1. NiPtSe4 (P2/m): r²SCAN+rVV10 nearest neighbours (Ni–Se) 2.40 Å, nearest neighbours (Pt–Se) 2.49 Å
2. NiSb2F12 (nickel(II) hexafluoroantimonate) (P-1, #2): r²SCAN+U+rVV10 electron mass within layers 0.73 m_e, electron density of states mass 0.73 m_e, effective density of conduction states at 300 K 1.5e+19 per cm³, distance to the next conduction band of its spin 0.30 eV, hole mass within layers 42 m_e, hole density of states mass 18 m_e
3. GaMoVC (P-3m1, #164): r2SCAN states at the Fermi level per eV per atom of its element (V 3d) 0.83, states at the Fermi level per eV per atom of its element (Mo 4d) 0.65, states at the Fermi level per eV per atom of its element (Ga 4s) 0.008, states at the Fermi level per eV per atom of its element (Ga 4p) 0.093, states at the Fermi level per eV per atom of its element (C 2p) 0.051
4. CaZnS2O8 (C2/m, #12): r2SCAN elastic constant (C46) 0.0 GPa
5. VS2O8Cl (C2/m, #12): r²SCAN+rVV10 hole mass (along b) 2.4 m_e
6. PtMo12Ge3 (Pmmm, #47): r2SCAN electrons per atom (filled shells, Mo 4d) 5.3, band centre from the Fermi level (filled shells, Mo 4d) -2.95 eV, electrons per atom (filled shells, Pt 5d) 8.7, band centre from the Fermi level (filled shells, Pt 5d) -4.47 eV, electrons per atom (filled shells, Ge 4s) 1.2, band centre from the Fermi level (filled shells, Ge 4s) -10.26 eV
7. GaCa3As3 (P63/m, #176): r²SCAN+rVV10 bulk over shear modulus 1.74, longitudinal sound speed 4.61 km/s, transverse sound speed 2.63 km/s, mean sound speed 2.92 km/s, Debye temperature 288 K, minimum lattice thermal conductivity 0.60 W/(m K)
8. ordered Ga0.875Al0.125Sb (F-43m, #216): GW (G0W0@r²SCAN) theoretical band gap 0.92 eV